Au2ZnAl2 (space group Pmmn), (100) surface, 10.7 Å film by r2SCAN → work function 4.7 eV
Co2Fe3Ni7 (space group C2), (0 0 1) slab, 6.0-Å-thick slab by PBEsol → work function 5.2 eV
MgPt4Pd4 (space group I4/mmm), (110) surface, 11.8 Å film by LDA → work function 5.6 eV
AlBiSe, lead-for-bismuth substitution (Pb_{Bi}) in a sheet, 1 in every 12 substituted by r2SCAN+D3(BJ) → work function 4.1 eV